Calculated properties

Compound  Space group  System  Theory  Remark  Result
CuLuSi  P6_3/mmc  -  optB88-vdW  -  N(E) within ~0.4 eV of E_F 0.393 states/eV per atom
Cr2Ti  Fd-3m  -  r2SCAN+rVV10  -  heat of formation 0.07 eV/atom
Ni2SrBaS6  P-6m2  1 + 1 superlattice  DFT-PBEsol  -  atomic volume 19.8 Å³/atom
GaAlIr2Fe2Hf2  P-4m2  1 + 1 superlattice  DFT-PBEsol  -  N(E) within ~0.4 eV of E_F 0.295 states/eV per atom
Ba2Sr2SbBiO  I4mm  1 + 1 superlattice  MACE-MPA-0 (machine-learned potential)  -  elastic stiffness constant C44 18.03 GPa; highest Γ-point phonon frequency of the simulation cell 260.1 1/cm; ν (Hill average) 0.249; v_L (polycrystal) 3.283 km s⁻¹; speed of sound (shear waves, polycrystal) 1.898 km s⁻¹; Debye temperature Θ_D from the average sound velocity 190.6 K
SrNiPtGe  P2/m  1 + 1 superlattice  SOGGA  -  N(E) within ~0.4 eV of E_F 0.525 states/eV per atom
MgCdC3  P2/m  1 + 1 superlattice  WC  doubtful: it includes the strain energy of another functional's geometry  heat of formation 0.62 eV/atom
Sb2S2Te  -  two-dimensional crystal, two layers, parallel, S over Sb  rev-vdW-DF2  -  E_vac − E_VBM 5.98 eV
SnThS3  P2_1/m  -  DFT-HSE06  -  calculated band-gap energy 1.62 eV
FeZr3Hf3Se2  P31m  2 + 2 superlattice  rVV10  -  N(E) within ~0.4 eV of E_F 0.743 states/eV per atom
K2FeRuO6  Fm-3m  1 + 1 superlattice  DFT-r2SCAN  doubtful  N(E) within ~0.4 eV of E_F 0.330 states/eV per atom; electron spin polarization in an energy window around E_F -44.17 %; highest spin magnetic moment among all atomic sites 3.993 Bohr magnetons
Ga3In3P4As2  C222  2 + 2 superlattice  DFT-PBEsol  -  harmonic average of the effective mass of holes over crystal directions 0.112 m0
AlCsAsH  P3m1  -  HISS  doubtful  harmonic average of the effective mass of holes over crystal directions 0.487 m0
HgSnSe2  -  two-dimensional crystal  HSE06+D3(BJ)  -  calculated E_g (direct) 0.886 eV
PbSnTi6  F4_132  2 + 2 superlattice  DFT-HSE06  -  heat of formation -0.20 eV/atom
ZrTaSiGe3  Pmm2  2 + 2 superlattice  DFT-PBEsol  -  N(E) within ~0.4 eV of E_F 0.529 states/eV per atom
Rh2PtTi2Al2  R3m  1 + 1 superlattice  r2SCAN-L  -  harmonic average of the effective mass of holes over crystal directions 1.131 m0
SnNiN2  I-42d  -  SevenNet-l3i5 (machine-learned potential)  -  atomic volume 13.3 Å³/atom
Pd3Ni3Co2Fe2  Pm  1 + 1 superlattice  EAM (force field)  -  K_0 162 GPa
NbAl  I41/amd  -  DFT-PBEsol  -  N(E) within ~0.4 eV of E_F 0.357 states/eV per atom
ordered Ta0.5Nb0.5Co3  P4/mmm  2 + 2 superlattice  HLE17  -  N(E) within ~0.4 eV of E_F 0.977 states/eV per atom
PtNiCoFe  Pm  2 + 2 superlattice  PET-OMat-S (machine-learned potential)  -  heat of formation -0.12 eV/atom
FeZr2  I4/mmm  -  TPSS  -  net magnetization 0.32 μ_B/atom
YLuLa6O2  P4/mmm  1 + 1 superlattice  DFT-PBEsol  -  N(E) within ~0.4 eV of E_F 0.946 states/eV per atom